First-principles data

We ran r2SCAN on W₂MgLa₂Ba₂O₁₂ [R-3, no. 148] (temperature: 300) and found that its maximum directional lattice thermal conductivity at 300 K from the Boltzmann transport equation with r2SCAN is 2.80 W/m-K, its lowest directional κ_L at 300 K (r2SCAN) is 1.94 W/m-K, its maximum-to-minimum directional phonon thermal conductivity ratio at 300 K from the r²SCAN functional is 1.4, its isotopically pure average lattice thermal conductivity at 300 K (r2SCAN, BTE) is 2.52 W/m-K, its mode-averaged phonon linewidth normalized by frequency at 300 K with the r2SCAN meta-GGA is 3.6 % and its relative coherence contribution to the lattice thermal conductivity at 300 K (BTE, r2SCAN) is 17 %.
We ran PBEsol on Th₂C₂N [C2/m, no. 12] and found that its logarithmically averaged phonon energy ħω_log is 25.4 meV, its defect-free London length λ_L is 47 nm, its clean-limit coherence length is 847 nm and its electron–phonon coupling constant times mean square phonon energy is 787 meV².
We ran rev-vdW-DF2 on AlNBr₄ [C2/m, no. 12] and found that its calculated minimum direct energy gap is 1.67 eV.
When the Mg-Au compound MgAu₅ [P-62m, no. 189] is calculated with r2SCAN, the intrinsic resistivity at 300 K is 6.5 micro-ohm cm.